First-principles data

compound	symmetry	system	functional	remark	result	measured
LaPd2Sb2	P4/nmm	neutral O interstitial, 30-atom cell, from the pure elements	DFT (PBEsol)	-	formation energy -1.71 eV	-
SiC	P-6m2	(11-20) surface, 10.8 Å film	DFT (PBE)	-	ionization potential 5.06 eV	SiC (phase not stated): ionisation energy = 6.46 eV (p-type; sum of electron affinity and band gap)
In2GaAlSb4	P-42m, tetragonal	-	DFT (PBE)	-	calculated gap between filled and empty levels 0.000 eV	-
W3Re	R-3m	(0001) surface, 5.4 Å film	PET-OMat-S (machine-learned potential)	-	surface energy 3.17 J/m²	-
ScGe$_{2}$SbTe$_{5}$	P3m1, No. 156	neutral vacant tellurium site (VTe) (next to 3 Sc), 36-atom cell	rev-vdW-DF2	doubtful	net spin moment of the cell 0.449 μB; largest spin moment on one atom 0.071 μB	-
2H-SnS$_{2}$	P$\bar{3}$m1, No. 164	2D sheet, 3 layers	PBE+D3	-	ionization potential 6.67 eV	SnS2 (P-3m1): ionisation energy = 6.54 eV
RbKBa6	P-6m2	-	DFT (PBEsol)	-	volume 62.9 Å³ per atom	-
Ti2Sn3Se10	C2/m	-	r2SCAN+rVV10	doubtful: it includes the strain energy of another functional's geometry	formation energy -0.73 eV per atom	-